According to DFT-HSE06, the Ga interstitial at the a-SiO$_2$/a-InGaZnO$_4$ interface, structural model 2 (0.9 Å into the amorphous InGaZnO4 from interface 2, bonded to 5 O at charge +3, bonded to 3 O + 1 Si at charge +1) (remark: one site in one model; one charge is only metastable; not converged with the cell's size; an unsure charge correction; its depth differs with its charge; this method missed its lab check; includes rebonding) has an E − E$_V$ of amorphous InGaZnO$_4$ for the vertical +2 → +3 transition of 1.18 eV, an ionic relaxation energy in charge state +3 after a vertical transition from charge state +2 of 3.60 eV and a total mass-weighted displacement, +3/+2 of 38.3 amu^½ Å.